First-principles data

According to HSE06, the (110) facet of RhRu4Sc5 in P4/mmm, #123 (6.7 Å thick) has a mean density of states in a window of roughly ±0.2 eV centred on EF of 0.679 states/eV per atom. According to v2-sregTM, L12 PdCo3 has a mean density of states in a window of roughly ±0.2 eV centred on EF of 0.834 states/eV per atom, an average Fermi velocity of 3.288 10⁵ m/s, a DOS spin polarization near EF of -68.77 % and a largest atomic spin magnetic moment of 1.870 Bohr magnetons. According to r2SCAN, the (110) facet of CuNb2Ti in P4mm, #99 (6.9 Å thick) has a mean density of states in a window of roughly ±0.2 eV centred on EF of 0.996 states/eV per atom. At the PBEsol level, the (010) facet of MoHfN2 in Pnma, #62 (4.5 Å thick) shows a mean density of states in a window of roughly ±0.2 eV centred on EF of 0.593 states/eV per atom. At the r2SCAN level, Al2Cu2Ag3 in R3m, #160 shows a mean density of states in a window of roughly ±0.2 eV centred on EF of 0.274 states/eV per atom. At the r2SCAN+SOC level, the (100) surface of HfAgGe2 in P4/nmm (3.8 Å film) shows a mean density of states in a window of roughly ±0.2 eV centred on EF of 0.536 states/eV per atom. At the r2SCAN level, the (110) surface of La2CoAg in P21/m (10.3 Å film) shows a mean density of states in a window of roughly ±0.2 eV centred on EF of 0.730 states/eV per atom. According to r2SCAN, the (110) facet of Ag2Ca3Ba2 in C2/m, #12 (4.2 Å thick) has a mean density of states in a window of roughly ±0.2 eV centred on EF of 0.965 states/eV per atom. At the HSE06 level, the (10-10) facet of Pd2ZrLaSb2 in P-3m1, #164 (7.9 Å thick) shows a mean density of states in a window of roughly ±0.2 eV centred on EF of 0.439 states/eV per atom. According to HSE06, the (001) facet of CuNi2 in I4_1/amd, #141 (10.5 Å thick) has a mean density of states in a window of roughly ±0.2 eV centred on EF of 0.236 states/eV per atom and a largest atomic spin magnetic moment of 0.980 Bohr magnetons. According to vdW-DF-cx, Pt2NiSi4 in R-3m has a mean density of states in a window of roughly ±0.2 eV centred on EF of 0.348 states/eV per atom. According to BEEF-vdW, the (0001) facet of Al3Co in P6_3/mmc, #194 (3.7 Å thick) has a mean density of states in a window of roughly ±0.2 eV centred on EF of 0.857 states/eV per atom, a DOS spin polarization near EF of 62.37 % and a largest atomic spin magnetic moment of 0.449 Bohr magnetons.